DFT results

TaNb2CrN4 (space group R3m) by PET-OMat-S (machine-learned potential) -> G_Hill 92.24 GPa, VRH Young's modulus 248.1 GPa, elastic stiffness constant C11 403.0 GPa, elastic stiffness constant C12 237.3 GPa, elastic stiffness constant C13 193.4 GPa, elastic stiffness constant C33 355.2 GPa
Zr4CuIn3 (space group P4/mmm) by SevenNet-0 (machine-learned potential) -> G_Hill 25.07 GPa, VRH Young's modulus 69.49 GPa, elastic stiffness constant C11 127.0 GPa, elastic stiffness constant C12 83.92 GPa, elastic stiffness constant C13 92.22 GPa, elastic stiffness constant C33 123.7 GPa
rhombohedral ordered Cd0.2Zn0.8S0.4Se0.6 (space group R3m, rhombohedral) by PET-OMat-S (machine-learned potential) -> G_Hill 25.60 GPa, VRH Young's modulus 66.76 GPa, elastic stiffness constant C11 95.63 GPa, elastic stiffness constant C12 38.43 GPa, elastic stiffness constant C13 33.63 GPa, elastic stiffness constant C33 108.4 GPa
cubic ZrAuCuIn (space group F-43m, cubic) by PET-OMat-S (machine-learned potential) -> G_Hill 31.29 GPa, VRH Young's modulus 86.19 GPa, elastic stiffness constant C11 134.6 GPa, elastic stiffness constant C12 108.1 GPa, elastic stiffness constant C44 54.88 GPa, Poisson's ratio (Hill) 0.377